Simulation summary

Within r²SCAN, Ga diffusion by exchange with a vacancy in platinum dialuminide (Fm3̄m) (Al-substitutional, in a pair with V_Al, rich limits at Δμ_i = 0 or zero vacancy formation energy, whichever is reached first, without other compounds) (remark: this method missed its lab check; diffusion in real samples may be far faster) is found to have an activation energy of diffusion with equilibrium vacancies, Pt-rich of 1.99 eV and an activation energy of diffusion with equilibrium vacancies, Al-rich of 3.44 eV.
Within r²SCAN+rVV10, one CO molecule in amorphous As2Se3 (at one cell's bottleneck, centred 2.27 Å from the nearest atom of the undisturbed glass, closest contact C to As 2.84 Å, at the transition state) (remark: a learned potential made the glass; one of the path's saddles is unconfirmed, so the barrier may be too low; a lower path may be missing) is found to have a net Bader charge on the molecule of -0.14 e, a bond length r of the molecule of 1.147 angstrom, a Δr_max of the host atoms of 1.07 angstrom and a glass strain energy of 0.43 eV.
A S–Ge defect pair (S_N–Ge_Al) in wurtzite aluminum nitride (net charge -2 e) was studied in r²SCAN, where its Bader partial charge q on one nitrogen atom lying 4.0 Å from the defect center equals -2.39 e, its Bader partial charge q on one nitrogen atom lying 5.0 Å from the defect center equals -2.41 e and its Bader partial charge q on one nitrogen atom lying 5.2 Å from the defect center equals -2.41 e.
The etch step (*F)2(*O)(*OH)2AlF → the surface without it + AlF3(g) (AlF3 leaving; once the site has reacted with 3 HF) on bare α-Al2O3(1-102) (1.22 nm² cell) was studied in r²SCAN+rVV10 (remark: not checked against measurements; it's only for a move to another site; other bonds change too), where its energy of reaction to the adsorbed products, before desorption equals 0.42 eV.